First-principles data

At the GGA-PBEsol level, the band of the Si-O stretch of OH bonded to Si (mixed with the motion of the slab's own bonds; bend of OH bonded to Si; the higher in wavenumber of 2 such; 6 modes per cell) at the reacting site before the step O-MoOCl3* + H2O → O-MoOCl2(OH)* + HCl (earlier: MoOCl4 binds at O-H and loses Cl as HCl) on alpha-cristobalite SiO<sub>2</sub> (101) surface carrying 4.9 × 10¹⁴ single silanols/cm² (computational cell 1.6 nm² in area) (remark: not checked against measurements) shows an IR intensity per cell with the field normal to the surface of 570 km/mol.